First-principles data

TASK run on a Si vacancy near the interface of SiO2 on the polar faces of 4H-SiC (model 4), 6.4 Å into the 4H-SiC from interface 2, the C face, (000-1), of 4H-SiC against SiO2, at a site bonded to 4 C (remark: one site in one model; a metastable level in HSE06; the defect moves or rebonds away from this site; the same calculation in HSE06 missed its lab check) finished: trap energy ET − EV for the +1/-1 transition, with EV of 4H-SiC = 1.37 eV